Calculated properties

Rh5Ti2As (Pbam) by r²SCAN => mean Bader basin volume (Ti) 8.9 Å³, mean Bader basin volume (Rh) 16.0 Å³, mean Bader basin volume (As) 14.2 Å³
IrZnSrO5 (C2/c) by r²SCAN => mean electron effective mass 1.80 electron masses
α-FeSO4 (Cmcm) by r²SCAN+U => Curie Weiss temperature -31 K [measured: Curie-Weiss temperature -30.5 K (orthorhombic)]
C6H4Cl2CuN2 (P21/c) by r²SCAN+rVV10 => field gradient Vzz (Cu) -13.7 ×10²¹ V/m², field gradient's asymmetry (Cu) 0.20, quadrupole coupling size (Cu) 72.7 MHz, highest NQR line (Cu) 36.6 MHz